formula	system	method	remark	result
hydrogenated amorphous silicon carbide (SiC:H) with 42% H (modelled as Si40C44H60)	reaction Si-Si + HCl → Si-Cl + H-Si of one molecule with one Si-Si bond, at the bond with the lowest transition state found	rev-vdW-DF2 on r2SCAN+rVV10 geometries	barely checked against measurements; the glass is a bond-switching model; probably about 0.2 eV too low, to judge by coupled cluster on molecules	E$_{a}$ (from the molecule's lowest state next to the bond) 0.56 eV
hydroxylated hexagonal La$_{2}$O$_{3}$(0001) at a coverage of 10.0 OH per nm²	reaction O-Hf(C5H5)(NMe2)2* + H2O → O-Hf(C5H5)(NMe2)(OH)* + HNMe2 (co-reactant's ligand exchange; following O-H* + HfCp(NMe2)3 → O-Hf(C5H5)(NMe2)2* + HNMe2; the grafted Hf is bonded to one O and one OH of the surface), surface supercell of 1.20 nm²	rev-vdW-DF2//r2SCAN+rVV10	r2SCAN+rVV10 missed its lab check on barriers; the barrier may be largely the molecule's release from another site	barrier height referenced to the adsorbed state 0.22 eV; TS energy vs. separated reactants -0.50 eV; reverse activation energy from an intermediate 0.14 eV
α-cristobalite SiO$_{2}$(101) with 4.9 Q3 silanols (single Si-OH) per nm²	reaction O-SiH2(NEt2)* → O-SiH3* + EtN=CHMe (β-hydride elimination; following O-H* + SiH2(NEt2)2 → O-SiH2(NEt2)* + HNEt2; the grafted Si is bonded to one O of the surface), surface supercell of 1.63 nm²	HSE06-D3(BJ)//r2SCAN+rVV10	not checked against measurements; a lower path may exist	activation energy 2.81 eV; reverse barrier from the adsorbed products 1.42 eV
hydroxylated α-Al$_{2}$O$_{3}$(0001) surface (15.3 bridging OH nm⁻²)	reaction O-H* + SiMe3Cl → O-SiMe3* + HCl (first ligand exchange), surface supercell of 1.37 nm²	HSE06-D3(BJ)//r2SCAN+rVV10	r2SCAN+rVV10 missed its lab check on barriers; a lower path may exist	barrier height referenced to the adsorbed state 1.77 eV; TS energy vs. separated reactants 1.15 eV; overall reaction barrier, maximum energy rise from any state to a subsequent state, including product desorption 1.77 eV
otherwise H-passivated 4H-SiC(000$\bar{1}$) surface with bilayer-high steps	reaction SiH4(g) → SiH3* + H* (dissociative adsorption; SiH3 goes to the C atom and H to the Si atom) at an atom of a step's edge and a top atom bonded to it (bare Si and bare C), surface supercell of 2.62 nm²	r2SCAN+rVV10	this method missed its lab check on barriers	barrier height referenced to the adsorbed state 0.17 eV; TS energy vs. separated reactants -0.18 eV; barrier for the reverse reaction 2.93 eV; ΔE‡_overall, largest rise from any state to a subsequent one 0.17 eV
Si0.5Ge0.5(100)-(2×1), with one F on each dimer atom	etch step (*Ge)SiF3 → *GeF + SiF2(g) (SiF2 leaving; once the site has reacted with 2 F2), at a site where one Si atom starts bonded to F at 1.56, F at 1.59, F at 1.59, Ge at 2.36 Å, 1.22 nm² cell	RPBE//r2SCAN+rVV10	r2SCAN+rVV10 missed its lab check on barriers; a lower path may exist; one random arrangement of the alloy; other bonds change too; the products lie above the transition state; the saddle covers only part of the step; the saddle may be that of another motion	activation energy 2.37 eV; overall activation energy with desorption included, taken as the largest climb from any state to a later one 2.37 eV
otherwise H-covered Si(001)-2×1, with one Ga atom just under the site	reaction SiH2Cl2(g) → SiH2Cl* + Cl* (dissociative adsorption) at the two atoms of one dimer (bare Si and bare Si), 2.36 nm² cell	r2SCAN+rVV10	this method missed its lab check on barriers	barrier height referenced to the adsorbed state 0.42 eV; TS energy vs. separated reactants 0.03 eV; barrier for the reverse reaction 1.71 eV; ΔE‡_overall, largest rise from any state to a subsequent one 0.42 eV
Si(110) with a single hydrogen atom chemisorbed on each first-layer silicon atom	etch step (*Si)(*SiH)2SiH + HBr(g) → (*Si)(*SiH)2SiBr + H2(g) (HBr replacing H), in-plane cell area of 1.25 nm²	HSE06-D3(BJ)//r2SCAN+rVV10 with a ωB97M-V cluster correction	r2SCAN+rVV10 missed its lab check on barriers	E$_{act}$ (adsorbed reactants → TS) 1.38 eV; E$_{TS}$ (relative to separated reactants) 1.26 eV; reverse barrier from the adsorbed products 1.44 eV